Computed values

Crystal  Space group  System  Method  Remark  Result
Al1 Pd3  I4/mcm  -  PET-OMat-S (machine-learned potential)  -  lowest optical phonon at the zone centre (negative if imaginary) 60.75 cm⁻¹
Mg2SiO4  Fddd  In substituting for Si, 1 in 4  EV93  -  net spin moment of the cell 0.998 μB; largest spin moment on one atom 0.117 μB
TiSiC2  P63mc  Sb substituting for Ti, 1 in 8  LDA  -  theoretical widest gap near the Fermi level 1.316 eV; theoretical gap between filled and empty levels 0.000 eV
As1 B4 P3  P3m1  neutral B vacancy (site 3 of 4), supercell size: 32 atoms, reference: pure elements  vdW-DF-cx  doubtful: it includes the strain energy of another functional's geometry  formation energy 2.0 eV
Sc8Si3Te4Se  R-3m  Mo substituting for Sc (next to 3 Si and 3 Te), 1 in 16  rev-vdW-DF2  -  density of states within about 0.4 eV of the Fermi level 0.428 states/eV per atom
Ge1 P3 Te4 Y8  R-3m  -  HSEsol  -  density of states within about 0.4 eV of the Fermi level 0.278 states/eV per atom
Ba4 Sb3  I-43d  Cs substitutional on Ba, substitution level 1/16  r2SCAN  -  substitution energy 2.2 eV
Mn2Fe3Ni2  C2/m  -  LDA  not the ground state  density of states within about 0.2 eV of the Fermi level 1.446 states/eV per atom; spin polarisation near the Fermi level -1.36 %; largest spin moment on one atom 0.925 μB
wurtzite CdSe  P6_3mc  (10-10)-oriented surface, d_slab = 14.9 Å  r2SCAN  -  surface energy 0.3 J/m²
Hf1 N5 Y4  I4/m  -  PET-OMAD-S (machine-learned potential)  without LO-TO splitting  highest zone-center phonon 518 cm⁻¹
rhombohedral perovskite LaCuO3  -  Na substitutional on Cu, substitution level 1/8  HSE06  doubtful: the cell isn't fully relaxed  substitution energy -1.5 eV
Ta3B2  P4/mbm  Na substituting for Ta (12-fold site), 1 in 18  r2SCAN  -  lattice constant a 6.185 Å; lattice constant c 3.292 Å; mean distance from the doped site to its 12 nearest neighbours 2.730 Å; change in volume per atom -0.058 %